First-principles data

We ran r2SCAN meta-GGA on the yavapaiite-type BaGe(PO4)2(11-2) surface (terminated by O over O and 2 O, from the bulk band edges) and found that its E_vac − E_VBM is 8.07 eV. When N replacing O complexed with Zn replacing Ga in β-Ga2O3 is calculated with r2SCAN meta-GGA (remark: N_O–Zn_Ga(+1) is lower with its parts further apart; N_O–Zn_Ga(+1) has rearranged away from the named sites; the host may rearrange around N_O–Zn_Ga(+1)), the binding energy Eb (N_O⁺² + Zn_Ga⁻¹ -> (N_O–Zn_Ga)⁺¹, > 0 is attractive) is 0.86 eV.